{"compound": "AlPtTa", "space_group": "F-43m", "method": "PBEsol", "bulk modulus [GPa]": 189}
{"compound": "RbCdSbBr2Cl4", "space_group": "C2", "method": "PBEsol", "bulk modulus [GPa]": 13}
{"compound": "SnPd₅As", "space_group": "P4/mmm", "method": "PET-MAD-S 1.6 (machine-learned potential)", "bulk modulus [GPa]": 138}
{"compound": "BaAg2SiSTe3", "space_group": "Cm", "method": "MACE-MPA-0 (machine-learned potential)", "bulk modulus [GPa]": 30}
{"compound": "W₂Cr", "space_group": "C2/m", "method": "PET-OMat-S (machine-learned potential)", "bulk modulus [GPa]": 266}
{"compound": "Sr₂H₄SeS₃", "space_group": "Cm", "method": "PET-MAD-S 1.6+D3(BJ) (machine-learned potential)", "bulk modulus [GPa]": 18}
{"compound": "Sn₄SSe₂Te", "space_group": "Cmmm", "method": "LDA", "bulk modulus [GPa]": 57}
{"compound": "AgPdSr₂N", "space_group": "P4/mmm", "method": "PET-OMAD-S (machine-learned potential)", "bulk modulus [GPa]": 63}
{"compound": "Ag₄Mg₂Si₂Se₅S₃", "space_group": "P1", "method": "r2SCAN", "bulk modulus [GPa]": 53}
{"compound": "Na₂CsI₃", "space_group": "P-3m1", "method": "PBEsol0", "bulk modulus [GPa]": 14}
{"compound": "LaZnGe", "space_group": "Imma", "method": "PBEsol", "bulk modulus [GPa]": 74}
{"compound": "TaRu5", "space_group": "Cmmm", "method": "HSE12s", "bulk modulus [GPa]": 328}